Simulation summary

hybrid DFT (HSE06) run on Mg4IrNiIn2 (No. 187), on the lattice of Mg4IrPtIn2 finished: bulk modulus = 71 GPa
r2SCAN+rVV10 run on Hf2NbSe3Te3 (No. 156), +2% biaxial strain in the (0001) plane finished: density of states within about 0.2 eV of the Fermi level = 0.428 states/eV per atom, mean in-plane stress, positive in tension = 2.063 GPa
DFT (r2SCAN) run on Mg6GeO8 (No. 225), +0.8% biaxial strain in the (001) plane (remark: doubtful) finished: hole mass (harmonic mean over directions) = 1.218 m_e
DFT (PBEsol) run on Na (Im-3m) finished: density = 1.051 g/cm³, mean distance to the nearest neighbour = 3.613 Å, lattice constant a = 4.172 Å, mean distance from the Na site to its 8 nearest neighbours = 3.613 Å [experimental value: density = 970 kg/m³ (at STP), a = 4.291 Å (bcc)]
DFT (LDA) run on Ti4FeAl5 (P4/mmm) finished: density of states within about 0.2 eV of the Fermi level = 0.938 states/eV per atom
SG4 run on BaAg2 (P6/mmm) finished: lowest optical phonon at the zone centre (negative if imaginary) = 69.91 cm⁻¹
hybrid DFT (HSE06) run on Fe6Al2PN (No. 12) finished: calculated band gap = 0.0 eV
hybrid DFT (HSE06) run on As2O2Te (No. 139) finished: volume = 16 Å³/atom
r2SCANh run on HoSCl (No. 59) finished: largest spin moment on one atom = 3.931 μB
MACE-MPA-0 (machine-learned potential) run on Cd5S2Se2Te (No. 1), Cm order with 47% unlike pairs finished: energy relative to the C2/m order = 0.353 meV/atom
DFT (r2SCAN) run on Pt4Cu5Al3 (No. 156), on the lattice of Ag4Cu5Al3 finished: mean distance to the nearest neighbour = 2.547 Å, mean distance from the Pt site to its first shell of neighbours = 2.800 Å
DFT (PBEsol) run on V3Te4 (No. 12), +3% shear strain between [100] and [010] finished: density of states within about 0.2 eV of the Fermi level = 0.741 states/eV per atom, spin polarisation near the Fermi level = 10.08 %, largest spin moment on one atom = 1.684 μB, energy relative to the unstrained cell = 3.175 meV/atom, shear stress = 1.624 GPa